Compound; Symmetry; lab value; Theory; Result
MnCoRhGe; F-43m; -; DFT-r2SCAN; "volumetric mass density 9.39 g cm⁻³; cohesive energy Ec 4.74 eV per atom; total density of states (TDOS) at EF 0.27 per eV per atom"
nickel manganese titanium oxide NiMn2TiO6; R3; -; r²SCAN+rVV10; "volumetric mass density 5.25 g cm⁻³; energy relative to the most stable decomposition products 27 meV/atom; cohesive energy Ec 5.70 eV per atom"
barium chromium phosphide BaCr2P2; I4/mmm; -; DFT-PBE; "volumetric mass density 5.19 g cm⁻³; cohesive energy Ec 4.11 eV per atom; total density of states (TDOS) at EF 0.67 per eV per atom"
calcium ruthenium phosphide CaRuP; P4/nmm; -; DFT-r2SCAN; "volumetric mass density 5.16 g cm⁻³; cohesive energy Ec 4.84 eV per atom; total density of states (TDOS) at EF 0.69 per eV per atom"
TlSrPbTaO6; R3; -; DFT-r2SCAN; "volumetric mass density 9.16 g cm⁻³; energy relative to the most stable decomposition products 119 meV/atom; cohesive energy Ec 5.33 eV per atom"
HfFe5; F-43m; -; DFT-r2SCAN; "volumetric mass density 9.50 g cm⁻³; energy relative to the most stable decomposition products -5 meV/atom; cohesive energy Ec 5.08 eV per atom; total density of states (TDOS) at EF 0.38 per eV per atom"
double perovskite Ca2CrWO6; -; -; r²SCAN+U; volumetric mass density 6.02 g cm⁻³
NiB2O4; P6122; -; r²SCAN+U; "volumetric mass density 4.35 g cm⁻³; energy relative to the most stable decomposition products 85 meV/atom"
bixbyite-type Ni2O3; -; Ni2O3 (phase not stated): density = 4.83 g/cm³; r²SCAN+U; "volumetric mass density 5.81 g cm⁻³; total density of states (TDOS) at EF 0.275 per eV per atom"
CdMn2O3; P-3m1; -; r²SCAN+U; "volumetric mass density 6.42 g cm⁻³; energy relative to the most stable decomposition products 14 meV/atom"
AgSn intermetallic; P63/mmc; -; DFT-r2SCAN; "volumetric mass density 8.14 g cm⁻³; cohesive energy Ec 2.97 eV per atom; total density of states (TDOS) at EF 0.36 per eV per atom"
calcium iridium silicide Ca2Ir3Si; R-3m; -; DFT-r2SCAN; "volumetric mass density 11.04 g cm⁻³; energy relative to the most stable decomposition products 59 meV/atom; total density of states (TDOS) at EF 0.56 per eV per atom"